Crystal; Symmetry; Case; Functional; Remark; Result
pristine Cu(111); -; "N atom (bonded to 2 C and Ge; N-C 1.47 to 1.48 Å, N-Ge 1.89 Å) of intact adsorbed Ge(NMe2)4, surface coverage 1.14 nm⁻²"; RPBE ΔSCF on r2SCAN+rVV10 geometries; "not checked against measurements; the hole is probably overscreened in this small cell"; core-level N 1s binding-energy shift (relative to N bonded to 2 C and Ge in gaseous Ge(NMe2)4, after adding the adsorbate-free surface's work function) 0.35 eV
LiNbO3-type TaLiO3; -; Gd_Ta defect; hybrid DFT (HSE06); -; "distance from the Gd atom to its nearest neighbour, O (charge -2) 2.17 Å; displacement of the Gd atom from the lattice site (charge -2) 0.06 Å"
diamond cubic Si; -; Bi_Si defect, charge 0, spin 1/2, about Td symmetry, nucleus: Si with 3 Si at 2.33 Å and 1 Bi at 2.63 Å, with the most spin, mean of 4 alike; hybrid DFT (HSE06); the cell is far too small for this state; "net spin on the atom (in its Voronoi cell) 0.052 electrons; net s spin on the atom (in its PAW sphere) 0.001 electrons; net p spin on the atom (in its PAW sphere) 0.016 electrons; net d spin on the atom (in its PAW sphere) 0.001 electrons"
metathesis reaction VOCl3 + SiH(CH3)3 → VH(O)Cl2 + SiCl(CH3)3 in the gas phase; -; -; transition-state theory with Eckart tunneling on r2SCAN-D4//ωB97X-D3(BJ); not checked against measurements; "log10 of the rate constant in cm³ molecule⁻¹ s⁻¹ (100 °C, high-pressure limit) -25.3; log10 of the rate constant in cm³ molecule⁻¹ s⁻¹ (200 °C, high-pressure limit) -23.1; log10 of the rate constant in cm³ molecule⁻¹ s⁻¹ (300 °C, high-pressure limit) -21.7; log10 of the rate constant in cm³ molecule⁻¹ s⁻¹ (400 °C, high-pressure limit) -20.6"
Al2Pt; Fm-3m; fluorite structure, equibiaxial tensile strain in the (111) plane, relaxed along the plane normal; DFT (PBEsol); "not checked against measurements; in r2SCAN an instability sets in before the peak"; "ideal biaxial strength (first peak of the true stress) 23.1 GPa; engineering biaxial strain at the peak stress 18 %"
oxygen interstitial near the heterointerface of an amorphous Al2O3 film on amorphous InGaZn4O7; -; 4.4 Å into the amorphous Al2O3 from interface 1, bonded to 3 Al at charge +2, bonded to 4 Al at charge -2, Fermi level at the VBM of amorphous InGaZn4O7, against O2 molecules; hybrid DFT (HSE06); "one site in one model; includes a wider rearrangement of the stack; the defect moves or rebonds away from this site; not converged with the cell's size; its depth differs with its charge; not checked against measurements"; formation energy (charge +2) -0.33 eV
h-BN; P63/mmc; Si_B-Si_B associate, q = +1, S = 1/2, approximately C1 symmetry, experimental lattice; r2SCAN on HSE06 geometries; -; "net spin on all the B atoms 0.09 electrons; net spin on all the N atoms 0.31 electrons; net spin on all the Si atoms 0.60 electrons"
the gas-phase ligand exchange CuI + Al(C2H5)3 → Cu(C2H5) + Al(C2H5)2I; -; -; ωB97X-D3(BJ); -; "reaction entropy at 298 K and 1 bar 12.0 J/(mol K); zero-point contribution to the reaction enthalpy 1.4 kJ/mol"
wurtzite AlN; P63mc; Mg on Al's site next to Mg on Al's site, charge +1, spin 3/2, about C1 symmetry, nucleus: Al with 4 N at 1.86 to 1.91 Å, 3.74 Å from the atom with the most spin; r2SCAN on HSE06 geometries; -; "quadrupole coupling eQVzz/h of ²⁷Al 4.50 MHz; net spin on the atom (in its Voronoi cell) -0.002 electrons"
alpha-Al2O3; R-3c; Zn on Al's site next to Zn on Al's site, charge +1, spin 3/2, about C1 symmetry, nucleus: O with 3 Al at 1.85 to 1.97 Å and 1 Zn at 2.07 Å, 2.69 Å from the atom with the most spin; r2SCAN on HSE06 geometries; "the ground state is unsure; in a test radical the isotropic part was over 25% off the all-electron value"; "isotropic ¹⁷O hyperfine coupling a -10.8 MHz; axial ¹⁷O hyperfine coupling b (A∥ = a + 2b) -10.5 MHz"
aqueous [Sn(C3H4N2)2(H2O)3]²⁺; -; "roughly square pyramidal, singlet, ligand bound by 2 ring N, protonated at ring N ×2; ligand, in any protonation state: pyrazole"; B3LYP-D4/C-PCM with no outer waters; -; "O-H bond length of the most positive H 0.973 Å; zero-point energy 572.7 kJ/mol; coordination number of Sn 5"
an N vacancy with added 2 H near the interface of Si3N4 on Si(001); -; 2.1 Å into the amorphous Si3N4 from interface 1; DFT (r2SCAN); "one site in one model; one charge is only metastable; the passivant doesn't stay bonded at the defect; the defect moves or rebonds away from this site; the same calculation in HSE06 missed its lab check"; transition level above valence band of Si (+3/+2) 1.03 eV
SiO2(101) (α-cristobalite, 4.9 single silanols/nm²); -; "band of the Hf-O stretch of OH bonded to Hf (mixed with the motion of the slab's own bonds; the highest in wavenumber of 3 such; one mode per cell) at the reacting site before the step Hf-O-H* + SiH(NMe2)3 → Hf-O-SiH(NMe2)2* + HNMe2 (earlier: HfCl4 binds at O-H and loses Cl as HCl, then H2O replaces the grafted group's Cl with OH, releasing HCl (three times)), cell area 1.6 nm²"; r2SCAN+rVV10; "such values missed their lab check in r2SCAN+rVV10; less sure, as it couples to atoms that were held"; "harmonic wavenumber 702 cm-1; harmonic wavenumber with D in place of H 677 cm-1"
hydroxylated monoclinic ZrO2(-111), with 4.5 bridging OH per nm²; -; "band of the bend of OH bonded to Hf and Zr (the higher in wavenumber of 2 such; one mode per cell) at the reacting site after the step O-H* + HfCl4 → O-HfCl3* + HCl, 1.3 nm² cell"; rev-vdW-DF2; "such values missed their lab check in r2SCAN+rVV10; the product may have lower forms"; harmonic wavenumber 754 cm-1
CH2* on Mo(110) with C5H5 preadsorbed at 2.3 nm⁻²; -; surface cell area 1.75 nm²; rev-vdW-DF2; -; "net Bader charge on the adsorbate -0.83 e; work function change on adsorption 0.06 eV; highest harmonic wavenumber of the adsorbate 2905 cm-1"
PbZrO3; Pbam; Fe on Pb's site, on the 4g site with 4 O neighbours at a mean 2.50 Å; hybrid DFT (HSE06); -; "distance from the Fe atom to its nearest neighbour, O (charge +3) 1.79 Å; displacement of the Fe atom from the lattice site (charge +3) 1.94 Å; distance from the Fe atom to its nearest neighbour, O (charge +2) 1.77 Å; displacement of the Fe atom from the lattice site (charge +2) 1.55 Å; distance from the Fe atom to its nearest neighbour, O (charge +1) 1.81 Å; displacement of the Fe atom from the lattice site (charge +1) 1.33 Å"
amorphous 5:1:3 indium-gallium-zinc oxide; -; "Zn atom (neighbours O at 1.94, 1.95 and 1.97 Å; H at 1.66 Å; nearest metal Zn at 2.77 Å; 1.66 Å from the defect) at an O vacancy holding two H (charge 0; as two H on metals; the missing O was bonded to 2 In and 2 Zn; nearest metals In at 2.1 Å, Zn at 2.3 Å, In at 2.4 Å, Zn at 2.6 Å and Zn at 3.7 Å)"; LAK on r2SCAN geometries; "such values missed their lab check; a learned potential made the glass"; "quadrupole coupling C_Q of ⁶⁷Zn 24.7 MHz; field-gradient asymmetry η 0.46"
a Si dangling bond (backed by three Si) with added OH near the interface of HfSiO4 on Si(001); -; 0.7 Å into the Si from interface 1, the upper (001) face of Si against HfSiO4; hybrid DFT (HSE06); "one site in one model; the site was built around H, so may be tight; a lower structure may be missing; its depth differs with its charge; not checked against measurements"; "binding energy (positive if bound) relative to a free OH radical (charge 0 before and after) 4.49 eV; binding energy (positive if bound) relative to a free OH radical (Fermi level at the VBM of Si) 4.38 eV; binding energy (positive if bound) relative to a free OH radical (Fermi level at mid-gap of Si) 4.49 eV; binding energy (positive if bound) relative to a free OH radical (Fermi level at the CBM of Si) 4.29 eV"
alpha-Sb2Te3; -; Mn_Sb defect; r2SCAN+rVV10; -; Bader charge of the Mn atom (defect charge -1) 0.98 e
a shorted capacitor of polar (Pca21) HfO2 (001) between W(110) electrodes; -; 8 cation planes thick, bcc W strained to fit the film, abrupt single-domain model, polarization counted from cubic fluorite, with 1/2 O added and 1/2 H added for each outermost cation at its top interface; PBEsol with a finer k-mesh on r2SCAN+rVV10 geometries; not checked against measurements; energy difference between the polarities (polarized up minus down) 0.04 J/m²
zinc-blende InP; F-43m; Cd_In defect, ground-state structure at each charge state q; DD-r2SCAN; -; "relaxation volume (charge -1, Fermi level at the valence band top) -0.5 Å³; relaxation volume (charge -1, Fermi level at the conduction band bottom) -14.5 Å³; slope of the formation energy with tensile biaxial strain in the (001) plane (charge -1, Fermi level at the valence band top) 2 meV/%; slope of the formation energy with tensile strain under uniaxial stress along [110] (charge -1, Fermi level at the valence band top) 1 meV/%"
ZrSiO4; I41/amd; P on Si's site, charge -1; DFT (r2SCAN); -; "Bader charge of Zr (one atom 4.1 Å from the defect's centre) 2.69 e; Bader charge of O (mean over 2 atoms 4.6 Å from the defect's centre) -1.48 e; Bader charge of Zr (one atom 5.1 Å from the defect's centre) 2.74 e"
bare β-Si3N4(0001); -; "reaction Ti(NMe2)3* → Ti(NMe2)2* + NMe2* (further dissociation; following Ti(NMe2)4 → Ti(NMe2)3* + NMe2*; the grafted Ti is bonded to three N of the surface), 1.50 nm² supercell"; r2SCAN+rVV10; the saddle may be that of another motion; zero-point correction to the activation barrier (from the start of the path) -0.04 eV
gas-phase dissociation Pt(CO)3(PMe3) → Pt(CO)3 + PMe3; -; -; B2GP-PLYP-D3(BJ)//ωB97X-D3(BJ); not checked against measurements; bond dissociation energy at 0 K 1.45 eV